Hf in place of Al at the 180° domain wall on (10-10) in wurtzite AlN (the zigzag inversion boundary IDB*, at +2% biaxial strain across the polar axis, charge +1, one defect per 93 Å² of wall, wall moving held flat) was studied in r²SCAN on r²SCAN+rVV10 geometries (remark: not checked against measurements), where its barrier for the same area of wall without the defect equals 2.541 eV.
Al-for-Hf substitution at the (010)-plane 180° ferroelectric domain wall in o-phase (Pca2_1) Hf0.5Zr0.5O2 (with the tetragonal pattern kept and the polar layers in register, cations ordered in planes that alternate along c, at +1% biaxial strain across the polar axis, charge -1, defect at (0, 0, 0) of the non-polar parent's cell, one defect per 53 Å² of wall, wall moving with oxygen staying in its cation tetrahedron) was studied in LDA on r²SCAN+rVV10 geometries (remark: not checked against measurements), where its barrier for the same area of wall without the defect equals 0.138 eV.